When the complex formed by a Mg substitutional on Si and a vanadium substitutional on Si in 4H-carborundum (4H polytype, charge +1, spin 1, on the hexagonal site of Si and the quasi-cubic site of Si, about Cs symmetry, nucleus: Mg with 4 C at 2.09 to 2.16 Å, part of the defect, 2.12 Å from the atom with the most spin) is calculated with DD-PBE0 on HSE06 geometries, the quadrupole coupling eQVzz/h of ²⁵Mg is -8.73 MHz and the net spin on the atom (in its Voronoi cell) is 0.096 electrons.
We ran DD-PBE0 on HSE06 geometries on the complex formed by a Li substitutional on Mg and a Li substitutional on Mg in magnesium monoxide (charge -1, spin 1/2, about C2v symmetry, nucleus: Mg with 6 O at 2.04 to 2.13 Å, 2.1 Å from the atom with the most spin, mean of 2 alike) (remark: HSE06, which gave the structure, may spread the hole too far; the sign means little, as η is near 1) and found that its quadrupole coupling eQVzz/h of ²⁵Mg is 3.03 MHz.
When the complex formed by a F substitutional on O and a Mg substitutional on Hf in hafnium(IV) oxide in No. 29 (charge 0, spin 1/2, on the O site with 3 Hf at a mean 2.10 Å, about C1 symmetry, nucleus: Mg with 6 O at 2.08 to 2.30 Å and 1 F at 2.33 Å, part of the defect, 2.1 Å from the atom with the most spin) is calculated with DD-PBE0 on HSE06 geometries (remark: this charge is never the stable one; the electron may be partly the host's own), the quadrupole coupling eQVzz/h of ²⁵Mg is 8.80 MHz and the net spin on the atom (in its Voronoi cell) is -0.005 electrons.
We ran PBEsol on HSE06 geometries on the complex formed by a C substitutional on Al and a Mg substitutional on Al in α-aluminum(III) oxide in No. 167 (charge +1, spin 1/2, about C1 symmetry, nucleus: Mg with 6 O at 1.94 to 2.27 Å, part of the defect, 1.96 Å from the atom with the most spin) and found that its quadrupole coupling eQVzz/h of ²⁵Mg is 7.85 MHz and its net spin on the atom (in its Voronoi cell) is -0.001 electrons.